With r2SCAN meta-GGA, we obtain for the Gd-Mg-Au compound GdMgAu (P-62m) (remark: metallic, and in good metals electrons carry most of the heat) a Pugh's ductility index (B/G) of 3.26, a longitudinal wave velocity of 3.38 km s⁻¹, a speed of sound (transverse waves) of 1.58 km s⁻¹, an average sound speed v_avg of 1.77 km s⁻¹, a Debye temperature θ_D of 186 K and a minimum lattice thermal conductivity κ_min of 0.45 W/m-K.

Calculations on sodium gallium bromide (NaGaBr4) (Pnma) with r2SCAN+rVV10 yield a Pugh's ductility index (B/G) of 2.30, a longitudinal wave velocity of 2.29 km s⁻¹, a speed of sound (transverse waves) of 1.20 km s⁻¹, an average sound speed v_avg of 1.34 km s⁻¹, a Debye temperature θ_D of 128 K and a minimum lattice thermal conductivity κ_min of 0.27 W/m-K.

With r2SCAN meta-GGA, we obtain for the La-Pt-In compound La3Pt4In4 (Immm) (remark: metallic, and in good metals electrons carry most of the heat) a Pugh's ductility index (B/G) of 4.62, a longitudinal wave velocity of 3.45 km s⁻¹, a speed of sound (transverse waves) of 1.41 km s⁻¹, an average sound speed v_avg of 1.60 km s⁻¹, a Debye temperature θ_D of 167 K and a minimum lattice thermal conductivity κ_min of 0.43 W/m-K.

With r2SCAN meta-GGA, we obtain for Sr4Cu3Au (Pmm2) (remark: metallic, and in good metals electrons carry most of the heat) a Pugh's ductility index (B/G) of 1.91, a longitudinal wave velocity of 3.20 km s⁻¹, a speed of sound (transverse waves) of 1.78 km s⁻¹, an average sound speed v_avg of 1.98 km s⁻¹, a Debye temperature θ_D of 193 K and a minimum lattice thermal conductivity κ_min of 0.40 W/m-K.

Calculations on the Mg-Pt-Au compound MgPtAu2 (P4/mmm) with r2SCAN meta-GGA (remark: metallic, and in good metals electrons carry most of the heat) yield a Pugh's ductility index (B/G) of 2.75, a longitudinal wave velocity of 3.85 km s⁻¹, a speed of sound (transverse waves) of 1.91 km s⁻¹, an average sound speed v_avg of 2.14 km s⁻¹, a Debye temperature θ_D of 251 K and a minimum lattice thermal conductivity κ_min of 0.66 W/m-K.

With r2SCAN+rVV10, we obtain for lanthanum bismuth oxide (La9Bi5O5) (P4/n) (remark: metallic, and in good metals electrons carry most of the heat) a Pugh's ductility index (B/G) of 2.11, a longitudinal wave velocity of 3.87 km s⁻¹, a speed of sound (transverse waves) of 2.08 km s⁻¹, an average sound speed v_avg of 2.33 km s⁻¹, a Debye temperature θ_D of 230 K and a minimum lattice thermal conductivity κ_min of 0.49 W/m-K.

With r2SCAN meta-GGA, we obtain for barium palladium silicide (Ba2PdSi3) (Fmmm) (remark: metallic, and in good metals electrons carry most of the heat) a Pugh's ductility index (B/G) of 1.78, a longitudinal wave velocity of 4.66 km s⁻¹, a speed of sound (transverse waves) of 2.64 km s⁻¹, an average sound speed v_avg of 2.93 km s⁻¹, a Debye temperature θ_D of 296 K and a minimum lattice thermal conductivity κ_min of 0.63 W/m-K.

Calculations on FePt5Cu2 (I4/mmm) with r2SCAN meta-GGA (remark: metallic, and in good metals electrons carry most of the heat) yield a Pugh's ductility index (B/G) of 2.74, a longitudinal wave velocity of 4.47 km s⁻¹, a speed of sound (transverse waves) of 2.22 km s⁻¹, an average sound speed v_avg of 2.49 km s⁻¹, a Debye temperature θ_D of 307 K and a minimum lattice thermal conductivity κ_min of 0.85 W/m-K.

Calculations on the Y-Pt-Ag-In compound Y3PtAg2In3 (P-62m) with r2SCAN meta-GGA (remark: metallic, and in good metals electrons carry most of the heat) yield a Pugh's ductility index (B/G) of 2.23, a longitudinal wave velocity of 4.09 km s⁻¹, a speed of sound (transverse waves) of 2.17 km s⁻¹, an average sound speed v_avg of 2.42 km s⁻¹, a Debye temperature θ_D of 254 K and a minimum lattice thermal conductivity κ_min of 0.58 W/m-K.

Calculations on LaCoHf2N4 (Cmcm) with r2SCAN meta-GGA (remark: metallic, and in good metals electrons carry most of the heat) yield a Pugh's ductility index (B/G) of 1.79, a longitudinal wave velocity of 6.01 km s⁻¹, a speed of sound (transverse waves) of 3.40 km s⁻¹, an average sound speed v_avg of 3.78 km s⁻¹, a Debye temperature θ_D of 483 K and a minimum lattice thermal conductivity κ_min of 1.3 W/m-K.

Calculations on the Fe-Ni-Al compound FeNi2Al4 (R-3m) with r2SCAN meta-GGA (remark: metallic, and in good metals electrons carry most of the heat) yield a Pugh's ductility index (B/G) of 1.51, a longitudinal wave velocity of 7.16 km s⁻¹, a speed of sound (transverse waves) of 4.25 km s⁻¹, an average sound speed v_avg of 4.70 km s⁻¹, a Debye temperature θ_D of 594 K and a minimum lattice thermal conductivity κ_min of 1.6 W/m-K.

Calculations on Zr3AuCN (P-3m1) with r2SCAN meta-GGA (remark: metallic, and in good metals electrons carry most of the heat) yield a Pugh's ductility index (B/G) of 2.46, a longitudinal wave velocity of 5.60 km s⁻¹, a speed of sound (transverse waves) of 2.88 km s⁻¹, an average sound speed v_avg of 3.22 km s⁻¹, a Debye temperature θ_D of 386 K and a minimum lattice thermal conductivity κ_min of 1.0 W/m-K.